First-principles data

When KTlSe (P3m1) is calculated with at 0 K, r²SCAN+rVV10, the largest clamped electro-optic coefficient is 10.35 pm/V, the max. n³r^S is 148.3 pm/V and the n³r^S/ε in the optimum orientation (ε ∥ applied field) is 14.79 pm/V. We ran at 0 K, r²SCAN+rVV10 on ordered Mg<sub>0.125</sub>Cd<sub>0.875</sub>Te (F-43m) and found that its largest clamped electro-optic coefficient is 5.86 pm/V, its maximum clamped electro-optic figure of merit n³r is 110.4 pm/V and its maximum clamped n³r/ε (ε along the applied field) is 11.10 pm/V. We ran at 0 K, the Pockels tensor on Sb2S5 (P21/c) and found that its largest clamped electro-optic coefficient is 0.00 pm/V, its n³r^S/ε in the optimum orientation (ε ∥ applied field) is 0.00 pm/V and its max. n³r^S is 0.00 pm/V. When NaTlSe (F-43m) is calculated with at 0 K, r²SCAN+rVV10, the largest clamped electro-optic coefficient is 17.83 pm/V, the max. n³r^S is 277.9 pm/V and the n³r^S/ε in the optimum orientation (ε ∥ applied field) is 20.64 pm/V. When KTeOF<sub>3</sub> (P2<sub>1</sub>) is calculated with at 0 K, r²SCAN, the largest clamped electro-optic coefficient is 3.37 pm/V, the maximum clamped n³r/ε (ε along the applied field) is 2.06 pm/V and the maximum clamped electro-optic figure of merit n³r is 11.2 pm/V. When Ca<sub>12</sub>Se<sub>3</sub>F<sub>20</sub> (C2/m) is calculated with at 0 K, the Pockels tensor, the largest clamped electro-optic coefficient is 0.00 pm/V, the maximum clamped n³r/ε (ε along the applied field) is 0.00 pm/V and the maximum clamped electro-optic figure of merit n³r is 0.0 pm/V. We ran at 0 K, r²SCAN on SrTa<sub>2</sub>Si<sub>4</sub>O<sub>14</sub> (Pc) and found that its largest clamped electro-optic coefficient is 40.20 pm/V, its maximum clamped electro-optic figure of merit n³r is 241.9 pm/V and its maximum clamped n³r/ε (ε along the applied field) is 10.39 pm/V. We ran at 0 K, r²SCAN on K<sub>2</sub>MgGeO<sub>4</sub> (Pca2<sub>1</sub>) and found that its largest clamped electro-optic coefficient is 1.26 pm/V, its maximum clamped electro-optic figure of merit n³r is 5.5 pm/V and its maximum clamped n³r/ε (ε along the applied field) is 0.70 pm/V. When KNaSb2Se2S2 (P1) is calculated with at 0 K, r²SCAN+rVV10, the largest clamped electro-optic coefficient is 37.06 pm/V, the max. n³r^S is 1004.1 pm/V and the n³r^S/ε in the optimum orientation (ε ∥ applied field) is 61.77 pm/V. When V<sub>2</sub>Mo<sub>2</sub>O<sub>11</sub> (R-3m) is calculated with at 0 K, the Pockels tensor, the largest clamped electro-optic coefficient is 0.00 pm/V, the n³r^S/ε in the optimum orientation (ε ∥ applied field) is 0.00 pm/V and the max. n³r^S is 0.00 pm/V. We ran at 0 K, r²SCAN on TiSiO<sub>4</sub> (Cmc2<sub>1</sub>) and found that its largest clamped electro-optic coefficient is 26.29 pm/V, its maximum clamped electro-optic figure of merit n³r is 219.9 pm/V and its maximum clamped n³r/ε (ε along the applied field) is 7.41 pm/V. When Ag2TaNbO6 (R3) is calculated with at 0 K, r²SCAN, the largest clamped electro-optic coefficient is 49.60 pm/V, the maximum clamped electro-optic figure of merit n³r is 717.6 pm/V and the maximum clamped n³r/ε (ε along the applied field) is 10.50 pm/V. When AlTiNbO6 (Pc) is calculated with at 0 K, r²SCAN, the largest clamped electro-optic coefficient is 4.61 pm/V, the max. n³r^S is 62.2 pm/V and the maximum clamped n³r/ε (ε along the applied field) is 1.40 pm/V. We ran at 0 K, r²SCAN+rVV10 on Na<sub>2</sub>SbAsSe<sub>4</sub> (C2) and found that its largest clamped electro-optic coefficient is 77.18 pm/V, its max. n³r^S is 1823.1 pm/V and its n³r^S/ε in the optimum orientation (ε ∥ applied field) is 49.42 pm/V. When BaAl4SnTe8 (C2) is calculated with at 0 K, r²SCAN, the largest clamped electro-optic coefficient is 26.69 pm/V, the maximum clamped electro-optic figure of merit n³r is 529.7 pm/V and the maximum clamped n³r/ε (ε along the applied field) is 25.16 pm/V. We ran at 0 K, r²SCAN+rVV10 on KSbSe<sub>2</sub> (Cc) and found that its largest clamped electro-optic coefficient is 20.45 pm/V, its max. n³r^S is 342.2 pm/V and its n³r^S/ε in the optimum orientation (ε ∥ applied field) is 33.32 pm/V.